Computed values

Crystal & Symmetry & Case & Method & Remark & Result \\
\hline
bixbyite In2O3 & Ia-3 & Zn on In's site, charge -1, on the In site with 6 O at 2.18 Å, atom: O with 3 In at 2.11 to 2.20 Å and 1 Zn at 2.17 Å, 2.2 Å from the defect & r²SCAN ΔSCF & such values missed their lab check & O 1s core-level binding energy shift from the defect-free crystal -0.68 eV; initial-state term of ΔE$_B$(O 1s) (defective minus perfect crystal) -0.66 eV; final-state relaxation contribution to the O 1s BE shift from the perfect-lattice value -0.02 eV \\
gaseous CoMe(CO) & - & name: carbonyl(methyl)cobalt & ωB97M-V//ωB97X-D3(BJ) & not checked against measurements & first vertical ionization energy 8.37 eV; adiabatic ionisation energy 7.73 eV \\
ferroelectric orthorhombic HfO$_2$ & - & Hf-site Al ($\mathrm{Al_{Hf}}$), charge +1, spin 1, about C1 symmetry, nucleus: O with 3 Hf at 2.02 to 2.20 Å, 2.65 Å from the atom with the most spin & r²SCAN on HSE06 geometries & a lower, rearranged state exists; the electron may be partly the host's own & eQV_zz/h at the ¹⁷O nucleus 1.78 MHz; net spin within the atom's Voronoi cell 0.074 electrons \\
SiO$_2$(101) (α-cristobalite, 4.9 single silanols/nm²) & - & band of the rock of NH2 bonded to Hf and N (mixed with the twist of NH2 bonded to Hf and N; one mode per cell) at the reacting site after the step O-HfCl3* + N2H4 → O-HfCl2(NHNH2)* + HCl (earlier: HfCl4 binds at O-H and loses Cl as HCl), cell covering 1.6 square nanometres & DFT-PBEsol & not checked against measurements; the product may have lower forms & IR band intensity per simulation cell (electric field along the surface normal) 1.2 km/mol \\
BH overlayer on Rh(111) & - & 1.01 nm² of surface per periodic cell & rev-vdW-DF2 & - & Φ(θ = 15.9 nm⁻²) 5.46 eV; adsorbate Bader charge, averaged over the adlayer, at 15.9 adsorbates/nm² 0.30 e; Φ(θ = 17.9 nm⁻²) 5.24 eV; adsorbate Bader charge, averaged over the adlayer, at 17.9 adsorbates/nm² 0.25 e; Φ(θ = 19.9 nm⁻²) 5.37 eV; adsorbate Bader charge, averaged over the adlayer, at 19.9 adsorbates/nm² 0.17 e \\
bare Si(100), with buckled dimers (p(2×2)) & - & C atom (bonded to 3 H and Si; one of 3 alike) of intact adsorbed SiMe3(OH), coverage 0.85 per nm² & r²SCAN ΔSCF on r²SCAN+rVV10 geometries & its lab check passed, but had no case like this; at best metastable, as a reacted form is lower & C 1s binding energy (referenced to the vacuum level of the adsorbate-free surface, calibrated to one measured line) 289.78 eV \\
non-crystalline In-Ga oxide of metal composition In:Ga = 1:1 & - & O atom (bonded to 3 In and 1 Ga; 2.68 Å from the defect) at interstitial H (charge +1; as a hydroxyl; nearest metals Ga at 2.3 Å, Ga at 2.3 Å, Ga at 2.5 Å, Ga at 2.9 Å and In at 3.2 Å) & DFT-r2SCAN & such values missed their lab check; a learned potential made the glass & ¹⁷O quadrupole coupling constant (C_Q) -2.75 MHz; η (EFG) 0.81 \\
amorphous multicomponent oxide with In, Ga and Zn cations in a mole ratio of 2:1:1 & - & Zn atom (neighbours O at 1.95, 1.99, 2.03 and 2.46 Å; H at 1.70 Å; nearest metal Zn at 2.92 Å; 1.7 Å from the defect) at an O vacancy holding one H (charge +1; as H on metal; the missing O was bonded to 1 In, 1 Ga and 2 Zn; nearest metals In at 1.9 Å, Zn at 2.0 Å, Zn at 2.1 Å, Ga at 2.2 Å and Ga at 3.6 Å) & LAK ΔSCF on r²SCAN geometries & not checked against measurements; a learned potential made the glass; without the cell's charged background, about 0.2 eV higher per unit of positive charge & Zn 2p chemical shift in binding energy, referenced to the average of all Zn sites in the defect-free film 0.20 eV \\